Calculated properties

CdZn3S4 in R3m, neutral sulfur vacancy (V_S) (site 1 of 4), vs. pure elements, 32 atoms/cell; r2SCAN+D3(BJ)-ATM; defect formation energy 4.26 eV
SbGaSe2Te in Pm, sheet, 2 layers; rev-vdW-DF2 (remark: doubtful); E_vac − E_CBM 5.41 eV
HgBeS2 in I-42d, no. 122, Ag atom occupying a Be lattice site, 1 out of 8; HSE06 (remark: doubtful: differences from other cells or methods may come from unequal k-meshes, smearings or other settings); theoretical largest gap near EF 1.634 eV; total spin moment per cell 1 Bohr magnetons; max. atomic spin moment ms 0.157 Bohr magnetons
Y3PtPd2Sn3 in P-62m, (10-10) facet, 6.4 Å thick layer; r2SCAN+SOC; workfunction 3.22 eV
MgYAl4 in P-3m1; r²SCAN; unit cell dimension a 5.513 angstrom; length of lattice vector c 8.764 angstrom; ρ 3.184 g/cm3; avg. NN distance rNN 2.844 angstrom; shortest interatomic distance 2.685 angstrom; vs lab value: MgYAl4 (MgZn2 type, P63/mmc): density = 3.48 g/cm³ (X-ray density, X-ray diffraction)
mcbirneyite (Cu3V2O8), carbon substitutional on oxygen (C_O) (site 2 of 4), substituted fraction x = 1/16; PBEsol; density of states within about 0.4 eV of the Fermi energy 0.281 states/eV per atom; spin polarization around the Fermi energy -32.19 %; total spin moment per cell 1.999 Bohr magnetons; max. atomic spin moment ms 0.487 Bohr magnetons
L12 NbRu3 in Pm-3m; HSE06; density of states within about 0.4 eV of the Fermi energy 0.891 states/eV per atom
LuSBr in Pmmn, neutral sulfur vacancy (V_S), vs. pure elements, 24 atoms/cell; r2SCAN+D3(BJ); defect formation energy 5.31 eV
MgGa2Se2Te2 in C2; MS2; direction-averaged hole mass mh (harmonic mean) 0.350 m_0
Ag2GaBO4 in I-4, Cd substituting for Ga, 1 in 5; r2SCAN+D3(BJ)-ATM; substitutional energy 3.46 eV
PoSe in P4/mmm; r2SCAN+SOC; density of states within about 0.4 eV of the Fermi energy 0.610 states/eV per atom
MgYSc2O in P4/mmm; HSE06; density of states within about 0.4 eV of the Fermi energy 0.518 states/eV per atom
PdAs2O6 in P-31m; PBEsol; V/N 10.6 A^3/atom
WRh3 in P6_3/mmc, indium substitutional on rhodium (In_Rh), substituted fraction x = 1/18; r2SCAN+SOC (remark: doubtful: the average over energy may be far from the value at the Fermi level itself, and can even change the other way); density of states within about 0.4 eV of the Fermi energy 0.678 states/eV per atom
A15 V3Au, sodium substitutional on gold (Na_Au), substituted fraction x = 1/8; r2SCAN+SOC; density of states within about 0.4 eV of the Fermi energy 1.308 states/eV per atom
LiSc2RuO6 in P2_1/c, neutral oxygen vacancy (V_O) (site 2 of 3), vs. pure elements, 40 atoms/cell; PBEsol (remark: not the ground state); defect formation energy 3.54 eV
Ti4BiN2S in P-6m2; BEEF-vdW (remark: doubtful: it includes the strain energy of another functional's geometry); ΔEf -1.17 eV atom⁻¹
Sr4TiCoO8 in Cmmm, neutral native oxygen interstitial (O_i), vs. pure elements, 28 atoms/cell; r2SCAN+rVV10 (remark: doubtful: it includes the strain energy of another functional's geometry); defect formation energy 0.64 eV
Sr2ScTaO6 in C2/m, Ba substituting for Sr, 1 in 6; TASK; theoretical largest gap near EF 4.592 eV; theoretical energy gap between occupied and unoccupied states 4.592 eV
Mg3Au2Ag2 in R-3m, (11-20) facet, 9.2 Å thick layer; HSE06 (remark: doubtful); density of states within about 0.2 eV of the Fermi energy 0.267 states/eV per atom
Cd4AtCl7 in P1; HSE06 (remark: doubtful: it relaxed to a cell whose proportions differ from the given one's by over 8%); theoretical electronic band gap 3.62 eV
Mn3BeSe4 in P-43m; PBEsol (remark: not the ground state); V/N 22.6 A^3/atom
MgCdZn4S6 in R3, neutral cadmium vacancy (V_Cd), 48-atom simulation cell; DD-r2SCANH; theoretical largest gap near EF 2.943 eV; total spin moment per cell 2 Bohr magnetons; max. atomic spin moment ms 0.344 Bohr magnetons
Zr2TiSi2 in P4/mbm; r²SCAN; density of states within about 0.4 eV of the Fermi energy 0.812 states/eV per atom; energy relative to the composition-weighted average of Ti3Si2 and Zr3Si2 in their P4/mbm forms -5.857 meV per atom
RhNi3Se8 in P-3m1; HSE06+D3(BJ); density of states within about 0.4 eV of the Fermi energy 0.216 states/eV per atom
Ca2PtAu in P4/mmm; OFR2 (remark: doubtful: it includes the strain energy of another functional's geometry); ΔEf -0.81 eV atom⁻¹
Ti3Cu in Pm-3n; HISS; density of states within about 0.4 eV of the Fermi energy 0.689 states/eV per atom
TlGaO2 in Ima2, neutral thallium vacancy (V_Tl), vs. pure elements, 32 atoms/cell; r²SCAN; defect formation energy 1.87 eV
NbPt2 in I4/mmm, (110) facet, 9.6 Å thick layer; r2SCAN+rVV10+SOC; workfunction 4.94 eV
Ag2CuAlSe4 in I-4, neutral silver vacancy (V_Ag) (site 1 of 2), vs. pure elements, 32 atoms/cell; r2SCAN+D3(BJ)-ATM (remark: doubtful: it includes the strain energy of another functional's geometry); defect formation energy 1.35 eV
AlB2-type NbB2 in P6/mmm, tellurium substitutional on boron (Te_B), substituted fraction x = 1/16; PBEsol; density of states within about 0.4 eV of the Fermi energy 0.408 states/eV per atom
LuHOSe in P2_1/m, (010) facet, 7.8 Å thick layer; SCAN; E_vac − E_VBM 5.23 eV